Calculated properties

[HSE] Li₃SbNi₂O₆ (C2/m), (010) slab, 8.9 Å thick layer: surface energy = 1.23 J/m²